First-principles data

According to GGA-PBE, Li2NbO6Sb (Amm2) (remark: doubtful) has a conduction-band effective mass of 0.83 m0.
According to GGA-PBE, HfSe4Ti (I41/amd) has a conduction-band effective mass of 0.70 m0.
According to r²SCAN, AgNaSe4SnZn (C2) (at 2 GPa) (remark: doubtful) has a conduction-band effective mass of 0.23 m0.
At the GGA-PBE level, AlIn2N4Sc (P4mm) (+0.8% uniaxial strain along [110]) shows a conduction-band effective mass of 0.13 m0.
According to GGA-PBE, MoO6W (Amm2) (+1.6% biaxial strain in the (001) plane) has a conduction-band effective mass of 0.45 m0.
At the GGA-PBEsol level, MgZnSnSe4 (Aem2) shows a conduction-band effective mass of 0.16 m0.
At the GGA-PBEsol level, cubic perovskite CsCdF3 (Pm-3m) (+2% biaxial strain in the (001) plane) shows a conduction-band effective mass of 0.40 m0.
According to GGA-PBE, GaInO6Sc2 (R3) has a conduction-band effective mass of 0.39 m0.
At the GGA-PBE level, cubic CsGeCl3 (Pm-3m) shows a conduction-band effective mass of 0.14 m0.
At the GGA-PBEsol level, SnGeSi2O8 (Immm) (at 12 GPa) shows a conduction-band effective mass of 0.34 m0.
According to PBE+D2, AlGaIn2O6 (R3) has a conduction-band effective mass of 0.21 m0.
According to DFT-LDA, Al2Ga3InN6 (R3) has a conduction-band effective mass of 0.20 m0.
According to GGA-PBEsol, AsIn7P6 (R3m) (+0.8% biaxial strain in the (0001) plane) (remark: doubtful: the gap is so narrow that the bands may be inverted) has a conduction-band effective mass of 0.03 m0.
At the GGA-PBE level, ZnSnO3 (R3c) (+1.5% uniaxial strain along [0001], other dimensions held) shows a conduction-band effective mass of 0.17 m0.
According to GGA-PBE, w-BN (-0.75% biaxial strain in the (0001) plane) has a conduction-band effective mass of 0.42 m0.
At the revPBE level, AlInN7Sc5 (Cm) shows a conduction-band effective mass of 0.42 m0.